First-principles data

## monoclinic F1 Mg1 O4 Ru1 [C2/m]
rev-vdW-DF2 results
density of states within about 0.4 eV of the Fermi energy: 0.495 states/eV per atom
spin polarization ratio near the Fermi energy: 39.45 %
largest local spin magnetic moment μ_spin: 0.501 μB